Computed values

Calculations on hexagonal ScTe (P63/mmc) (pressurized to 3 GPa) with DFT (r2SCAN) yield a mean density of states in a window of roughly ±0.2 eV centred on E_F of 0.552 states/eV per atom.

Calculations on orthorhombic In3AlAs2Sb2 (Cmm2) (+1% [010] uniaxial strain) with SevenNet-l3i5 (machine-learned potential) yield a total energy per atom referenced to zero strain of 0.493 meV/atom and a uniaxial stress (+ tensile, − compressive) of 0.509 GPa.